DFT results

a-InGaZnO (In:Ga:Zn = 1:4:1), Ga atom (bonded to 4 O; 3.60 Å from the defect) at an O vacancy holding one H (charge -1; as H on metal; the missing O was bonded to 2 Ga and 1 Zn; nearest metals Ga at 1.3 Å, Ga at 1.7 Å, Zn at 2.1 Å, Ga at 3.0 Å and Ga at 3.5 Å) by DFT-r2SCAN (remark: such values missed their lab check; a learned potential made the glass; metals trap two of the electrons, and in HSE06 such forms are almost never as stable as charge +1) => nuclear quadrupole coupling constant C_Q of ⁷¹Ga 20.0 MHz, EFG asymmetry parameter η 0.89
amorphous Ga-Zn oxide (Ga:Zn = 2:1), Ga atom (bonded to 4 O; 3.90 Å from the defect) at an O vacancy (charge 0; the missing O was bonded to 2 Ga and 1 Zn; nearest metals Ga at 1.4 Å, Zn at 1.7 Å, Ga at 1.8 Å, Zn at 3.3 Å and Ga at 3.5 Å) by HSE06 on r2SCAN geometries (remark: such values missed their lab check; a learned potential made the glass) => nuclear quadrupole coupling constant C_Q of ⁷¹Ga -18.1 MHz
reduced-density amorphous InGaZnO4 (ρ = 5.24 g cm⁻³), Ga atom (bonded to 4 O; 3.41 Å from the defect) at an O vacancy with one H 2.6 Å away (charge -1; as H on metal; the missing O was bonded to 2 In and 2 Zn; the metals nearest to the vacant site are In at 1.6 Å, In at 2.0 Å, Zn at 2.2 Å, Zn at 2.3 Å and Ga at 3.4 Å) by DFT-r2SCAN (remark: such values missed their lab check; a learned potential made the glass; metals trap two of the electrons, and in HSE06 such forms are almost never as stable as charge +1) => nuclear quadrupole coupling constant C_Q of ⁷¹Ga 23.6 MHz, EFG asymmetry parameter η 0.12
a-InGaZnO (In:Ga:Zn = 1:2:1), Ga atom (bonded to 4 O; 3.98 Å from the defect) at an O vacancy holding one H (charge -1; as H on metal; the missing O was bonded to 1 In and 2 Ga; nearest metals Ga at 1.9 Å, In at 2.0 Å, Ga at 2.5 Å, Zn at 2.7 Å and In at 3.1 Å) by LAK on r2SCAN geometries (remark: such values missed their lab check; a learned potential made the glass; metals trap two of the electrons, and in HSE06 such forms are almost never as stable as charge +1; includes a lasting rearrangement of the glass) => nuclear quadrupole coupling constant C_Q of ⁷¹Ga -11.9 MHz
a-InGaZnO (In:Ga:Zn = 2:3:1), Ga atom (bonded to 4 O; 3.46 Å from the defect) at interstitial H (charge -1; as a hydroxyl; nearest metals In at 2.3 Å, Ga at 2.5 Å, Ga at 2.6 Å, Ga at 2.7 Å and Zn at 3.0 Å) by LAK on r2SCAN geometries (remark: such values missed their lab check; a learned potential made the glass; metals trap two of the electrons, and in HSE06 such forms are almost never as stable as charge +1; includes a lasting rearrangement of the glass; the sign means little, as η is near 1) => nuclear quadrupole coupling constant C_Q of ⁷¹Ga -14.3 MHz
amorphous In-Ga-O with In:Ga = 1:5, Ga atom (bonded to 4 O; to 5 O without the defect; 2.24 Å from the defect) at an O vacancy holding one H (charge -1; as H on metal; the missing O was bonded to 1 In and 2 Ga; nearest metals Ga at 1.6 Å, In at 1.7 Å, Ga at 2.2 Å, Ga at 3.3 Å and In at 3.4 Å) by DFT-r2SCAN (remark: such values missed their lab check; a learned potential made the glass; metals trap two of the electrons, and in HSE06 such forms are almost never as stable as charge +1; includes a lasting rearrangement of the glass) => nuclear quadrupole coupling constant C_Q of ⁷¹Ga 25.1 MHz, EFG asymmetry parameter η 0.14
amorphous Ga-Zn oxide (Ga:Zn = 1:2), Ga atom (bonded to 4 O at 1.81 to 1.91 Å), defect-free, quenched sample 3 by LAK on r2SCAN geometries (remark: such values missed their lab check; a learned potential made the glass) => nuclear quadrupole coupling constant C_Q of ⁷¹Ga -21.6 MHz
a-InGaZnO (In:Ga:Zn = 5:1:6), Ga atom (bonded to 4 O at 1.82 to 1.89 Å), no defects, quench #7 by r2SCAN with semicore states (remark: such values missed their lab check; a learned potential made the glass; the sign means little, as η is near 1) => nuclear quadrupole coupling constant C_Q of ⁷¹Ga -15.3 MHz
amorphous Ga-Zn-O with Ga:Zn = 5:1, Ga atom (bonded to 4 O; 3.50 Å from the defect) at an O vacancy holding one H (charge +1; as H on metal; the missing O was bonded to 3 Ga; nearest metals Ga at 1.9 Å, Ga at 2.0 Å, Ga at 2.1 Å, Ga at 3.0 Å and Ga at 3.5 Å) by DFT-r2SCAN (remark: such values missed their lab check; a learned potential made the glass) => nuclear quadrupole coupling constant C_Q of ⁷¹Ga -18.1 MHz, EFG asymmetry parameter η 0.67
glassy Ga2O3, Ga atom (bonded to 4 O at 1.82 to 1.89 Å) (the 3rd highest in coupling of 4 such), no defects, quench #8 by r2SCAN with semicore states (remark: such values missed their lab check; a learned potential made the glass; the sign means little, as η is near 1) => nuclear quadrupole coupling constant C_Q of ⁷¹Ga 13.4 MHz
amorphous Ga-Zn-O with Ga:Zn = 1:1, Ga atom (bonded to 4 O; 3.06 Å from the defect) at an O vacancy (charge +2; the missing O was bonded to 1 Ga and 2 Zn; nearest metals Zn at 2.5 Å, Zn at 2.5 Å, Ga at 2.8 Å, Ga at 3.1 Å and Ga at 3.4 Å) by HSE06 on r2SCAN geometries (remark: such values missed their lab check; a learned potential made the glass; includes a lasting rearrangement of the glass) => nuclear quadrupole coupling constant C_Q of ⁷¹Ga -19.4 MHz
a-InGaZnO (In:Ga:Zn = 3:2:1), Ga atom (bonded to 5 O; 3.60 Å from the defect) at an O vacancy holding two H (charge 0; as two H on metals; the missing O was bonded to 2 In and 1 Ga; nearest metals Ga at 2.0 Å, In at 2.0 Å, In at 2.2 Å, Ga at 3.2 Å and Ga at 3.4 Å) by HSE06 on r2SCAN geometries (remark: such values missed their lab check; a learned potential made the glass) => nuclear quadrupole coupling constant C_Q of ⁷¹Ga 18.0 MHz
amorphous In-Ga-Zn oxide (In:Ga:Zn = 1:3:6), Ga atom (bonded to 4 O; 2.81 Å from the defect) at an O vacancy with one H 2.5 Å away (charge -1; as H on metal; the missing O was bonded to 1 Ga and 2 Zn; the metals nearest to the vacant site are Zn at 1.3 Å, Ga at 1.7 Å, Ga at 2.8 Å, Zn at 2.9 Å and Zn at 3.4 Å) by LAK on r2SCAN geometries (remark: such values missed their lab check; a learned potential made the glass; metals trap two of the electrons, and in HSE06 such forms are almost never as stable as charge +1) => nuclear quadrupole coupling constant C_Q of ⁷¹Ga 11.1 MHz
a-InGaZnO (In:Ga:Zn = 1:3:2), Ga atom (bonded to 4 O; 2.78 Å from the defect) at an O vacancy (charge +2; the missing O was bonded to 2 In and 1 Ga; nearest metals In at 2.2 Å, Ga at 2.8 Å, In at 3.0 Å, Zn at 3.2 Å and Ga at 3.3 Å) by DFT-r2SCAN (remark: such values missed their lab check; a learned potential made the glass) => nuclear quadrupole coupling constant C_Q of ⁷¹Ga 26.1 MHz, EFG asymmetry parameter η 0.88
a-InGaZnO (In:Ga:Zn = 4:1:1), Ga atom (bonded to 4 O; 3.99 Å from the defect) at an O vacancy (charge 0; the missing O was bonded to 3 In and 2 Zn; nearest metals In at 1.5 Å, In at 2.3 Å, In at 2.4 Å, Zn at 2.4 Å and Zn at 2.5 Å) by HSE06 on r2SCAN geometries (remark: such values missed their lab check; a learned potential made the glass) => nuclear quadrupole coupling constant C_Q of ⁷¹Ga -26.2 MHz
amorphous In-Ga oxide (In:Ga = 1:1), Ga atom (bonded to 5 O; 2.59 Å from the defect) at interstitial H (charge -1; as a hydroxyl; nearest metals Ga at 2.6 Å, In at 2.7 Å, In at 2.9 Å, In at 2.9 Å and Ga at 2.9 Å) by LAK on r2SCAN geometries (remark: such values missed their lab check; a learned potential made the glass; metals trap two of the electrons, and in HSE06 such forms are almost never as stable as charge +1) => nuclear quadrupole coupling constant C_Q of ⁷¹Ga -9.8 MHz
amorphous In-Ga-O with In:Ga = 1:2, Ga atom (bonded to 4 O; 3.72 Å from the defect) at an O vacancy (charge 0; the missing O was bonded to 2 In and 1 Ga; nearest metals Ga at 1.4 Å, In at 2.1 Å, In at 2.5 Å, Ga at 2.9 Å and Ga at 3.3 Å) by LAK on r2SCAN geometries (remark: such values missed their lab check; a learned potential made the glass) => nuclear quadrupole coupling constant C_Q of ⁷¹Ga 9.8 MHz
amorphous In-Ga-O with In:Ga = 2:1, Ga atom (bonded to 4 O; 3.89 Å from the defect) at interstitial H (charge -1; as H on metal; nearest metals In at 1.8 Å, In at 2.0 Å, Ga at 2.4 Å, Ga at 3.3 Å and Ga at 3.6 Å) by LAK on r2SCAN geometries (remark: such values missed their lab check; a learned potential made the glass; usually not the lowest form at this charge) => nuclear quadrupole coupling constant C_Q of ⁷¹Ga 13.0 MHz